Calculated properties

Crystal  Space group  Case  Method  Density of states within about 0.4 eV of the Fermi level [states/eV per atom]
rhombohedral C1 Hf1 N1 Zr1  R3m  substitutional selenium on the nitrogen site, 1 in 7  GGA-PBE  0.259